First-principles data

[HISS] Nb2V3Mo [R-3m]: density of states within about 0.2 eV of the Fermi level = 0.253 states/eV per atom
[GGA-PBEsol] marcasite-type NiSe2 [Pnnm]: density of states within about 0.2 eV of the Fermi level = 0.591 states/eV per atom, shear modulus (Hill average) = 36.00 GPa, Young's modulus (Hill average) = 97.36 GPa, Poisson's ratio (Hill average) = 0.352, longitudinal speed of sound in a polycrystal = 4.766 km/s, transverse speed of sound in a polycrystal = 2.276 km/s
[GGA-PBEsol] Au4Cu3In [#139], +2.4% [100] uniaxial strain: density of states within about 0.2 eV of the Fermi level = 0.332 states/eV per atom, uniaxial stress, positive in tension = 0.572 GPa
[AM05] sudburyite (PdSb) [#194]: density of states within about 0.2 eV of the Fermi level = 0.471 states/eV per atom, mean Fermi velocity = 7.695 10⁵ m/s
[MS-PBEl] Ag2CuSnS4 [#121]: density of states within about 0.2 eV of the Fermi level = 0.615 states/eV per atom
[r²SCAN] In2Al2NAs3 [Pmm2], -2% uniaxial strain along [001]: density of states within about 0.2 eV of the Fermi level = 0.020 states/eV per atom, energy relative to the unstrained cell = 1.700 meV/atom, uniaxial stress, positive in tension = -1.186 GPa
[r²SCAN] GaCdBi2 [#225] (remark: doubtful): density of states within about 0.2 eV of the Fermi level = 0.476 states/eV per atom, mean Fermi velocity = 9.876 10⁵ m/s
[GGA-PBEsol] Ru5Pt3 [#12], lattice fixed to that of Fe5Pt3: density of states within about 0.2 eV of the Fermi level = 1.021 states/eV per atom
[GGA-PBEsol] Ni2GeSi [#129], (001) biaxial strain, ε = -3% (remark: doubtful): density of states within about 0.2 eV of the Fermi level = 0.292 states/eV per atom, energy relative to the unstrained cell = 21.01 meV/atom
[LDA] Au5Al [#123]: density of states within about 0.2 eV of the Fermi level = 0.276 states/eV per atom
[HSE] TiMnTe8 [#89]: density of states within about 0.2 eV of the Fermi level = 0.287 states/eV per atom, largest spin moment on one atom = 4.330 μB
[r²SCAN] Ga4NPAs2 [#156], P = 2 GPa: density of states within about 0.2 eV of the Fermi level = 0.053 states/eV per atom